DFT results

When a neutral P vacancy (next to 4 Ga) in AlGa2P3 (I-4m2) (30-atom cell) is calculated with DFT-PBEsol, the mean outward shift of the defect site's first shell of neighbours is -0.229 Å and the largest shift of a host atom is 0.264 Å.
We ran PBE+D3(BJ) on a neutral Sn vacancy in SnPtTe4 (P2/m) (24-atom cell) and found that its mean outward shift of the defect site's first shell of neighbours is -0.089 Å and its largest shift of a host atom is 0.232 Å.
When CaCdBi₄O₁₂ (#6) is calculated with MACE-MPA-0 (machine-learned potential), the highest zone-centre vibration of the computed cell is 669.0 cm⁻¹.
We ran DFT-PBE on a sheet of HfSTe (#186) (1 layer) (remark: doubtful: the gap is so narrow that the bands may be crossed or inverted) and found that its theoretical smallest direct gap is 0.620 eV.
When the (001) surface of MgTiO3 (C2/m) (6.4 Å film) is calculated with DFT-PBE, the electron affinity is 3.8 eV.
We ran PET-MAD-S 1.6 (machine-learned potential) on ordered Al₀.₅Ga₀.₅BAs₂ (#111) (remark: doubtful: the cell and its end members may not have kept one structure) and found that its energy of mixing from Al3GaAs4 and GaB3As4 in the P-43m structure is 98.10 meV/atom.
We ran DFT (LDA) on Ag substituting for Cd (next to 2 Se and 2 Te) in ordered CdS₀.₂₅Te₀.₅Se₀.₂₅ (#25) (12.5% Ag) and found that its lattice constant a is 4.319 Å, its lattice constant b is 8.441 Å, its lattice constant c is 6.300 Å, its mean distance from the doped site to its 4 nearest neighbours is 2.622 Å and its change in volume per atom is -1.760 %.
We ran PBE+D3(BJ) on a neutral Mo-on-W antisite (site 1 of 2) in NbW2MoS8 (P3m1) (36-atom cell) (remark: doubtful) and found that its density of states within about 0.4 eV of the Fermi level is 0.188 states/eV per atom.
When Mg substituting for Y in M-type yttrium tantalate (1 in 4) is calculated with DFT-r2SCAN, the lattice constant a is 6.959 Å, the lattice constant b is 10.92 Å, the lattice constant c is 5.015 Å, the mean distance from the doped site to its 8 nearest neighbours is 2.356 Å and the change in volume per atom is -1.756 %.
When Cl substituting for S in ordered WS₀.₅Te₁.₅ (#156) (1 in 4) is calculated with SevenNet-l3i5 (machine-learned potential) (remark: doubtful: it includes the strain energy of another functional's geometry), the substitution energy is 0.5 eV.
We ran DFT-PBEsol on Ag2CuSn (P21/m) and found that its lattice constant a is 4.879 Å, its lattice constant b is 4.569 Å, its lattice constant c is 6.022 Å, its density is 9.846 g/cm³, its mean distance to the nearest neighbour is 2.740 Å and its β of the conventional cell is 90.15 °.
We ran DFT-PBE on Zn substituting for Al in Li₂PdAl (#216) (1 in 8) (remark: doubtful) and found that its substitution energy is 0.3 eV.
We ran PBE+D3(BJ) on a (0001)-oriented surface of InAlTe₃ (#148) (13.0 Å film) and found that its theoretical band gap is 0.0 eV.
When a neutral Ga vacancy defect (site 1 of 5) in Ga₅AlP₆ (#156) (48-atom cell) is calculated with DFT (LDA), the largest spin moment on one atom is 0.382 μB.
We ran DFT-PBE on the (11-20) surface of Al3PAsSb (P3m1) (4.1 Å film) and found that its theoretical band gap is 1.9 eV.
When Zr₄C₃N (#221) is calculated with PET-OMat-S (machine-learned potential), the energy of formation is -1.2 eV per atom.
We ran DFT (LDA) on ordered In₀.₅Al₀.₂₅Ga₀.₂₅P₀.₇₅As₀.₂₅ (#38) and found that its mean electron mass is 0.09 electron masses.
We ran DFT-HSE06 on a (0001)-oriented surface of hexagonal sodium antimonide (14.2 Å film) and found that its electron affinity is 2.0 eV. Experimentally, Na3Sb (P63/mmc) has an electron affinity of 2.1 eV.
We ran DFT (LDA) on a (001)-oriented surface of TiGeSi (#15) (10.9 Å film) (remark: doubtful: it includes the strain energy of another functional's geometry) and found that its surface energy is 2.1 J/m².
When In₂ScN₃ (#36) is calculated with DFT-PBE, the volume is 16 Å³ per atom.
When a (112̄0)-oriented surface of ordered In₀.₅Al₀.₅N (#156) (6.7 Å film) is calculated with DFT-PBE, the electron affinity is 4.3 eV.
When ordered Ga₀.₂Al₀.₈P₀.₄Sb₀.₆ (#8) is calculated with MS2, the theoretical widest gap near the Fermi level is 0.605 eV and the theoretical gap between filled and empty levels is 0.605 eV.
When zircon-type yttrium arsenate is calculated with DFT-PBEsol, the theoretical band gap is 3.8 eV.
We ran HSE06@PBE on a (110) film of gallium arsenide (GaAs) (about 10 Å thick, with Sb for the outermost As) and found that its ionization potential is 4.8 eV.